DFT results

| Formula | System | Theory | r(Cu–O) of the scissile bond [Å] | Mayer bond order of the reaction's scissile Cu–O bond | r(Si–Cl) of the scissile bond [Å] | Mayer bond order of the reaction's scissile Si–Cl bond | Cu–Cl distance (bond formed in the reaction) [Å] | Cu-Cl MBO (bond formed on reaction) |
|---|---|---|---|---|---|---|---|---|
| reactant complex of the gas-phase ligand exchange Cu(acac)2 + SiCl4 → Cu(acac)Cl + SiCl3OC(CH3)(CHC(CH3)(O)) | doublet; acac: acetylacetonate | ωB97X-D3(BJ) | 1.92 | 1.15 | 2.02 | 1.22 | 3.03 | 0.05 |